Crystal; Space group; Theory; Birefringence Δn; Index of refraction (n); experimental value
Al2TiO5; Pnma; r2SCAN, of the electrons alone, at long wavelengths; 0.299; 1.953; Al2TiO5 (Cmcm): refractive index = 2.025 (at 589 nm, least principal value)